{"compound": "tantalum trialuminide (TaAl₃)", "space_group": "#194", "method": "LDA", "remark": "doubtful", "mean density of states in a window of roughly ±0.2 eV centred on EF [states/eV per atom]": 0.433}
{"compound": "InNbTi₂", "space_group": "#123", "method": "r2SCAN+D3(BJ)-ATM", "mean density of states in a window of roughly ±0.2 eV centred on EF [states/eV per atom]": 0.946, "Fermi velocity averaged over the Fermi surface [10⁵ m/s]": 3.369}
{"compound": "Ga₂Ir", "space_group": "#225", "method": "LDA", "mean density of states in a window of roughly ±0.2 eV centred on EF [states/eV per atom]": 0.417, "Fermi velocity averaged over the Fermi surface [10⁵ m/s]": 8.869, "shear modulus (VRH average) [GPa]": 28.33, "VRH Young's modulus [GPa]": 80.33, "elastic stiffness coefficient c11 [GPa]": 190.1, "elastic stiffness coefficient c12 [GPa]": 149.8}
{"compound": "Mg4RhNi", "space_group": "I422", "method": "HSE06", "remark": "doubtful", "mean density of states in a window of roughly ±0.2 eV centred on EF [states/eV per atom]": 0.356}
{"compound": "ZnRu₄La₂Ge₃", "space_group": "#115", "method": "WC", "mean density of states in a window of roughly ±0.2 eV centred on EF [states/eV per atom]": 0.476}
{"compound": "Sc3As2S", "space_group": "Immm", "system": "at 20 GPa", "method": "MS-B86bl", "mean density of states in a window of roughly ±0.2 eV centred on EF [states/eV per atom]": 0.239}
{"compound": "Nb4B2SnP", "space_group": "P-6m2", "method": "PBEsol", "mean density of states in a window of roughly ±0.2 eV centred on EF [states/eV per atom]": 0.385, "shear modulus (VRH average) [GPa]": 113.1, "VRH Young's modulus [GPa]": 282.6, "elastic stiffness coefficient c11 [GPa]": 301.8, "elastic stiffness coefficient c12 [GPa]": 109.7, "elastic stiffness coefficient c13 [GPa]": 138.2}
{"compound": "NbMoSeTe3", "space_group": "P3m1", "method": "r2SCAN+rVV10", "remark": "doubtful: two programs disagree under rVV10", "mean density of states in a window of roughly ±0.2 eV centred on EF [states/eV per atom]": 0.263}
{"compound": "Rh₂SrB₂", "space_group": "#70", "method": "LAK", "mean density of states in a window of roughly ±0.2 eV centred on EF [states/eV per atom]": 0.179}
{"compound": "SnAu₃Sr₂", "space_group": "#166", "method": "WC", "mean density of states in a window of roughly ±0.2 eV centred on EF [states/eV per atom]": 0.413}
{"compound": "MoHf₂Zr", "space_group": "#123", "method": "optB88-vdW", "mean density of states in a window of roughly ±0.2 eV centred on EF [states/eV per atom]": 1.549, "Fermi velocity averaged over the Fermi surface [10⁵ m/s]": 3.331}
{"compound": "LaRhAsF", "space_group": "P4/nmm", "method": "r2SCAN+SOC", "mean density of states in a window of roughly ±0.2 eV centred on EF [states/eV per atom]": 0.423}
{"compound": "Al₃GaNb₂", "space_group": "#166", "method": "PBEsol", "mean density of states in a window of roughly ±0.2 eV centred on EF [states/eV per atom]": 0.568}
{"compound": "Sn₄Te₃Se", "space_group": "#5", "method": "HSE06", "mean density of states in a window of roughly ±0.2 eV centred on EF [states/eV per atom]": 0.160}
{"compound": "PdTiGe", "space_group": "#189", "method": "PBEsol", "mean density of states in a window of roughly ±0.2 eV centred on EF [states/eV per atom]": 0.550}
{"compound": "CaAg5Ga", "space_group": "I-4m2", "method": "r²SCAN", "mean density of states in a window of roughly ±0.2 eV centred on EF [states/eV per atom]": 0.356}
{"compound": "antiperovskite PtCr₃N", "method": "OFR2", "remark": "not the ground state; doubtful", "mean density of states in a window of roughly ±0.2 eV centred on EF [states/eV per atom]": 1.453}
{"compound": "InPbS3", "space_group": "P-31m", "method": "BEEF-vdW", "mean density of states in a window of roughly ±0.2 eV centred on EF [states/eV per atom]": 0.094}
{"compound": "GaPt₂Ag", "space_group": "#139", "system": "at the lattice parameters of MgPt₂Ga", "method": "HSE06", "mean density of states in a window of roughly ±0.2 eV centred on EF [states/eV per atom]": 0.204, "Fermi velocity averaged over the Fermi surface [10⁵ m/s]": 12.32}
{"compound": "Ga₂Ag₂Ba", "space_group": "#139", "method": "r²SCAN", "mean density of states in a window of roughly ±0.2 eV centred on EF [states/eV per atom]": 0.503}
{"compound": "Ru₅Ta₂W", "space_group": "#42", "method": "PBEsol", "mean density of states in a window of roughly ±0.2 eV centred on EF [states/eV per atom]": 0.854, "shear modulus (VRH average) [GPa]": 68.71, "VRH Young's modulus [GPa]": 191.1, "polycrystalline Poisson's ratio ν (Hill average)": 0.391, "speed of sound (longitudinal, polycrystalline) [km/s]": 5.081, "isotropic aggregate VS [km/s]": 2.151}
{"compound": "BiInSb2Te6", "space_group": "Imm2", "method": "r²SCAN", "remark": "doubtful", "mean density of states in a window of roughly ±0.2 eV centred on EF [states/eV per atom]": 0.440}
{"compound": "TiSnS2Se2", "space_group": "Pm", "system": "at 6 GPa", "method": "optB88-vdW", "mean density of states in a window of roughly ±0.2 eV centred on EF [states/eV per atom]": 0.260}
{"compound": "CaIr2SiGe", "space_group": "I4mm", "method": "WC", "mean density of states in a window of roughly ±0.2 eV centred on EF [states/eV per atom]": 0.281}